Simulation summary

compound & case & theory & remark & Φ_bare [eV] \\
\hline
unmodified tantalum (110) & ordered monolayer of the thiol C7H8S (R-SH → RS* + ½ H2, R = benzyl), 3.72 molecules per nm², 2 per cell & optB88-vdW on rev-vdW-DF2 geometries & not checked against measurements; noisy by about 0.05 eV & 4.99 \\
unmodified aluminum (111) & ordered monolayer of the amine C8H19N (R-NH2 → RNH2*, R = octyl), 3.63 molecules per nm², 1 per cell & optB88-vdW on rev-vdW-DF2 geometries & not checked against measurements; noisy by about 0.05 eV & 4.22 \\
unmodified iridium (111) & ordered monolayer of the alcohol C8H18O (R-OH → RO* + ½ H2, R = octyl), 4.49 molecules per nm², 2 per cell & rev-vdW-DF2 & not checked against measurements & 5.79 \\
bare (110) surface of RuAl & ordered monolayer of the thiol C2H6S (R-SH → RS* + ½ H2, R = ethyl), 5.32 molecules per nm², 2 per cell & optB88-vdW on rev-vdW-DF2 geometries & not checked against measurements; r2SCAN+rVV10's magnetism here may be an artefact; noisy by about 0.05 eV & 4.91 \\
unmodified silver (111) & ordered monolayer of the thiol C7H8S (R-SH → RS* + ½ H2, R = benzyl), 3.97 molecules per nm², 2 per cell & r2SCAN+rVV10 on rev-vdW-DF2 geometries & not checked against measurements & 4.55 \\
unmodified rhodium (111) & ordered monolayer of the phosphonic acid C6H7O3P (R-PO(OH)2 → RPO3* + H2, R = phenyl), 4.02 molecules per nm², 2 per cell & optB88-vdW on rev-vdW-DF2 geometries & not checked against measurements; noisy by about 0.05 eV & 5.45 \\